DFT results

HSE06 (relaxed in HSE06) + transition-state theory with r2SCAN prefactors predicts that vacant O site in amorphous In–Ga–Zn oxide (In:Ga:Zn = 3:2:1) (174-atom model no. 5) (remark: a learned potential made the glass; not checked against measurements) has an activation energy of the defect's diffusivity (charge +2, 100 to 400 °C) of 1.35 eV and a log10 of the diffusivity's Arrhenius prefactor in cm²/s (charge +2, 100 to 400 °C) of -1.1.